Calculations on the neutral Va(Mo) defect (site 1 of 5) in trigonal WMo₅N₃ [P3m1, trigonal] (36-atom supercell, elemental reference states) with DFT (PBEsol) yield a formation energy of 2.4 eV. Calculations on the neutral Va(Rb) defect in rhombohedral Rb₂KCu₃As₂ [R-3m, rhombohedral] (32-atom supercell, elemental reference states) with DFT (PBEsol) yield a formation energy of 1.4 eV. With DFT (PBEsol), we obtain for the neutral Nb(V) defect in rhombohedral Nb₃WVC₅ [R3m, rhombohedral] (40-atom supercell, elemental reference states) (remark: doubtful) a formation energy of -0.4 eV. Calculations on the neutral Va(Ca) defect (13-fold site) in tetragonal Ca₂LaCu [P4mm, tetragonal] (32-atom supercell, elemental reference states) with DFT (LDA) (remark: doubtful: it includes the strain energy of another functional's geometry) yield a formation energy of 1.3 eV. With DFT (r2SCAN), we obtain for a neutral Ru-on-Al antisite (site 2 of 3) in Ru2CoNi2Al3 [R3m] (32-atom cell, from the pure elements) a formation energy of 2.8 eV. Calculations on the neutral Fe(C) defect in monoclinic YScFe₂CGe₂ [Cm, monoclinic] (28-atom supercell, elemental reference states) with r2SCAN+rVV10 yield a formation energy of 3.5 eV. Calculations on the neutral Va(Mn) defect (next to 6 Co and 6 Ni) in orthorhombic Mn₃Co₄Ni₅ [Amm2, orthorhombic] (24-atom supercell, elemental reference states) with hybrid DFT (HSE06) (remark: doubtful: it includes the strain energy of another functional's geometry) yield a formation energy of 1.3 eV. With N12, we obtain for a neutral Sr vacancy in Sr3RuO6 [R-3] (40-atom cell, from the pure elements) (remark: doubtful: it includes the strain energy of another functional's geometry) a formation energy of 6.3 eV.